First-principles data

ScMnNiSi2 (space group I-4m2)
functional: r²SCAN
scandium 3d density of states at the Fermi energy per eV per scandium atom: 0.43
manganese 3d density of states at the Fermi energy per eV per manganese atom: 0.73
nickel 3d density of states at the Fermi energy per eV per nickel atom: 0.53
silicon 3p density of states at the Fermi energy per eV per silicon atom: 0.19

MgSr2SbO6 (space group #148)
functional: r²SCAN
strontium 4d density of states at the Fermi energy per eV per strontium atom: 0.044
antimony 5s density of states at the Fermi energy per eV per antimony atom: 0.001
antimony 5p density of states at the Fermi energy per eV per antimony atom: 0.008
oxygen 2p density of states at the Fermi energy per eV per oxygen atom: 0.69

Ni2GeP (space group #62)
functional: r²SCAN
nickel 3d density of states at the Fermi energy per eV per nickel atom: 0.30
germanium 4s density of states at the Fermi energy per eV per germanium atom: 0.037
germanium 4p density of states at the Fermi energy per eV per germanium atom: 0.22
phosphorus 3p density of states at the Fermi energy per eV per phosphorus atom: 0.22

Ca2Au4Zn3Ge (space group P-4m2)
functional: r²SCAN
calcium 3d density of states at the Fermi energy per eV per calcium atom: 0.45
gold 5d density of states at the Fermi energy per eV per gold atom: 0.068
zinc 3d density of states at the Fermi energy per eV per zinc atom: 0.007
germanium 4s density of states at the Fermi energy per eV per germanium atom: 0.043
germanium 4p density of states at the Fermi energy per eV per germanium atom: 0.47

EuBiVO5 (space group P-1)
functional: r²SCAN
europium 5d density of states at the Fermi energy per eV per europium atom: 0.019
europium 4f density of states at the Fermi energy per eV per europium atom: 2.60
bismuth 6s density of states at the Fermi energy per eV per bismuth atom: 0.001
bismuth 6p density of states at the Fermi energy per eV per bismuth atom: 0.079
vanadium 3d density of states at the Fermi energy per eV per vanadium atom: 0.42
oxygen 2p density of states at the Fermi energy per eV per oxygen atom: 0.034

In4Ba3 (space group #71)
functional: r²SCAN
barium 5d density of states at the Fermi energy per eV per barium atom: 0.13
indium 5s density of states at the Fermi energy per eV per indium atom: 0.012
indium 5p density of states at the Fermi energy per eV per indium atom: 0.10

Cu2SBr2 (space group #12)
functional: r²SCAN
copper 3d density of states at the Fermi energy per eV per copper atom: 0.57
sulfur 3p density of states at the Fermi energy per eV per sulfur atom: 1.05
bromine 4p density of states at the Fermi energy per eV per bromine atom: 0.24

ZnAgSr2 (space group #11)
functional: r²SCAN
strontium 4d density of states at the Fermi energy per eV per strontium atom: 0.77
silver 4d density of states at the Fermi energy per eV per silver atom: 0.032
zinc 3d density of states at the Fermi energy per eV per zinc atom: 0.004

Mn4BaSe8 (space group #166)
functional: r²SCAN+rVV10
barium 5d density of states at the Fermi energy per eV per barium atom: 0.31
manganese 3d density of states at the Fermi energy per eV per manganese atom: 0.62
selenium 4p density of states at the Fermi energy per eV per selenium atom: 0.62

ZnFeZr (space group #74)
functional: r²SCAN
zirconium 4d density of states at the Fermi energy per eV per zirconium atom: 0.86
iron 3d density of states at the Fermi energy per eV per iron atom: 0.79
zinc 3d density of states at the Fermi energy per eV per zinc atom: 0.021

Sn2Ti6Sb (space group #189)
functional: r²SCAN
titanium 3d density of states at the Fermi energy per eV per titanium atom: 0.64
tin 5s density of states at the Fermi energy per eV per tin atom: 0.002
tin 5p density of states at the Fermi energy per eV per tin atom: 0.086
antimony 5s density of states at the Fermi energy per eV per antimony atom: 0.005
antimony 5p density of states at the Fermi energy per eV per antimony atom: 0.014

Pd7Ge2Bi (space group #139)
functional: r²SCAN
palladium 4d density of states at the Fermi energy per eV per palladium atom: 0.25
germanium 4s density of states at the Fermi energy per eV per germanium atom: 0.072
germanium 4p density of states at the Fermi energy per eV per germanium atom: 0.37
bismuth 6s density of states at the Fermi energy per eV per bismuth atom: 0.096
bismuth 6p density of states at the Fermi energy per eV per bismuth atom: 0.65

La5PtAg2 (space group Pbam)
functional: r²SCAN
lanthanum 5d density of states at the Fermi energy per eV per lanthanum atom: 1.28
lanthanum 4f density of states at the Fermi energy per eV per lanthanum atom: 0.14
platinum 5d density of states at the Fermi energy per eV per platinum atom: 0.18
silver 4d density of states at the Fermi energy per eV per silver atom: 0.067

CrNbP (space group #62)
functional: r²SCAN
niobium 4d density of states at the Fermi energy per eV per niobium atom: 0.40
chromium 3d density of states at the Fermi energy per eV per chromium atom: 0.57
phosphorus 3p density of states at the Fermi energy per eV per phosphorus atom: 0.044

RhRu2Sc3 (space group #123)
functional: r²SCAN
scandium 3d density of states at the Fermi energy per eV per scandium atom: 0.42
ruthenium 4d density of states at the Fermi energy per eV per ruthenium atom: 0.39
rhodium 4d density of states at the Fermi energy per eV per rhodium atom: 0.25

MgZn2-type CaLi2
functional: r²SCAN
calcium 3d density of states at the Fermi energy per eV per calcium atom: 0.72

ZnHf4C2Sb (space group #187)
functional: r²SCAN
hafnium 5d density of states at the Fermi energy per eV per hafnium atom: 0.58
zinc 3d density of states at the Fermi energy per eV per zinc atom: 0.018
carbon 2p density of states at the Fermi energy per eV per carbon atom: 0.11
antimony 5s density of states at the Fermi energy per eV per antimony atom: 0.036
antimony 5p density of states at the Fermi energy per eV per antimony atom: 0.62

Au2PdSn (space group P4/mmm)
functional: r²SCAN
gold 5d density of states at the Fermi energy per eV per gold atom: 0.12
palladium 4d density of states at the Fermi energy per eV per palladium atom: 0.37
tin 5s density of states at the Fermi energy per eV per tin atom: 0.15
tin 5p density of states at the Fermi energy per eV per tin atom: 0.56

Cd2Ce3As6 (space group #2)
functional: r²SCAN
cerium 5d density of states at the Fermi energy per eV per cerium atom: 0.043
cerium 4f density of states at the Fermi energy per eV per cerium atom: 0.71
cadmium 4d density of states at the Fermi energy per eV per cadmium atom: 0.001
arsenic 4s density of states at the Fermi energy per eV per arsenic atom: 0.004
arsenic 4p density of states at the Fermi energy per eV per arsenic atom: 0.057

Al3Co2Mg (space group #123)
functional: r²SCAN
cobalt 3d density of states at the Fermi energy per eV per cobalt atom: 0.40
aluminum 3p density of states at the Fermi energy per eV per aluminum atom: 0.25

Co4TaSc (space group #216)
functional: r²SCAN
scandium 3d density of states at the Fermi energy per eV per scandium atom: 0.31
tantalum 5d density of states at the Fermi energy per eV per tantalum atom: 0.77
cobalt 3d density of states at the Fermi energy per eV per cobalt atom: 0.49

CoCaO3 (space group #15)
functional: r²SCAN+U
calcium 3d density of states at the Fermi energy per eV per calcium atom: 0.008
cobalt 3d density of states at the Fermi energy per eV per cobalt atom: 0.15
oxygen 2p density of states at the Fermi energy per eV per oxygen atom: 0.14

CaMgSn6 (space group P4/mmm)
functional: r²SCAN
calcium 3d density of states at the Fermi energy per eV per calcium atom: 0.29
tin 5s density of states at the Fermi energy per eV per tin atom: 0.044
tin 5p density of states at the Fermi energy per eV per tin atom: 0.31

CuPdSe2 (space group P-1)
functional: r²SCAN
copper 3d density of states at the Fermi energy per eV per copper atom: 0.35
palladium 4d density of states at the Fermi energy per eV per palladium atom: 0.22
selenium 4p density of states at the Fermi energy per eV per selenium atom: 0.55